Simulation summary

## MgSc4C2S (P-6m2, No. 187)
DFT-PBEsol results
remark: without LO-TO splitting
ω_max(Γ): 533 cm^-1

## Ga4Al2N4SbP (Cm)
r2SCAN+SOC results
mean density of states in a window of roughly ±0.4 eV centred on EF: 0.072 states/eV per atom

## CsAgSe (P4/nmm, No. 129)
SG4 results
computed E_gap: 0.7 eV

## TaNi6Cd (P4/mmm, No. 123)
DFT-HSE06 results
mean density of states in a window of roughly ±0.2 eV centred on EF: 0.472 states/eV per atom

## Cd2In2O5 (R3m)
DFT-HSE06 results
V/N: 15 Å^3/atom

## Sc2GaP (R-3m)
DFT-PBEsol results
Debye temperature derived from elastic moduli: 365.4 K

## Zn2GaNO2 (Cmc2_1, No. 36)
DFT-PBEsol results
formation energy: -1.2 eV per atom

## RbNCO (R3m)
MACE-MPA-0 (machine-learned potential) results
formation energy: -1.1 eV per atom

## HgO (mercury monoxide) (P6_3mc, No. 186)
DFT (LDA) results
computed E_gap: 0.0 eV
measured: HgO (Pnma): band gap = 2.19 eV (photoconductivity)

## Ta2Nb2CN (P3m1, No. 156), (11-20) in-plane biaxial strain of -2%
PET-OMat-S (machine-learned potential) results
strain energy: 16.24 meV per atom
direction-averaged in-plane stress σip (positive for tension): -9.595 GPa

## MgScInS4 (Imma, No. 74)
mBEEF results
average electron effective mass: 0.25 m_e

## RbY2AgS4 (P-6m2)
DFT-PBEsol results
formation energy: -1.6 eV per atom